Calculated properties

* Zr2Ni9Pt [P-4m2]: r2SCAN K_0 207 GPa
* Al2Si2O7 [P-1]: r2SCAN D_calc 3.22 g cm⁻³, energy relative to competing phases 35 meV/atom, energy of cohesion 6.43 eV/atom; vs measured: Al2Si2O7 (metakaolinite): density = 2.6 g/cm³ (298 K)
* Sc2Ta6Be2C9 [R-3m, rhombohedral]: r2SCAN D_calc 10.61 g cm⁻³, energy relative to competing phases 84 meV/atom, energy of cohesion 7.58 eV/atom, DOS at the Fermi level 0.27 per eV per atom
* CsCuSe4 [P2_1, monoclinic]: r2SCAN formation energy from the elements -0.45 eV/atom
* Na2HgMoF4 [I4/m]: r2SCAN+U net spin moment 0.00 Bohr magnetons per atom
* Y3Ni2 [C2/m, monoclinic]: r2SCAN net spin moment 0.07 Bohr magnetons per atom
* La8Ni8I3 [P-6m2]: r2SCAN largest atomic magnetic moment 0.06 μ_B, net magnetization 0.01 T, spin polarization ratio at the Fermi energy (absolute value) 3 %, energy of the lowest non-ferromagnetic order relative to the ferromagnetic state 9 meV per magnetic atom
* CoRhF6 [R-3, rhombohedral]: r2SCAN volume per atom 11.8 A^3/atom
* elemental mercury [P6/mmm, hexagonal], NSP calculation: r2SCAN formation energy from the elements -0.01 eV/atom
* NaAlS2 [I-42d, tetragonal]: r2SCAN+rVV10 K_0 40 GPa
* Ba4BiO2Br [P4mm, tetragonal]: r2SCANh volume per atom 32.4 A^3/atom
* BaNi2Ge2 [C2/m, monoclinic]: r2SCAN+rVV10 formation energy from the elements -0.52 eV/atom
* lithium tetrafluoroberyllate [I-42d, tetragonal]: r2SCAN computed min. direct gap 8.92 eV
* sodium zinc antimonide [P6_3/mmc, hexagonal]: r2SCAN+rVV10 formation energy from the elements -0.39 eV/atom
* NiCoMnO6 [P312, trigonal]: r2SCAN+U D_calc 4.66 g cm⁻³, energy relative to competing phases 170 meV/atom
* AgFe2GaTe4 [I-42m, tetragonal]: r2SCAN+rVV10 largest atomic magnetic moment 3.27 μ_B, net magnetization 0.00 T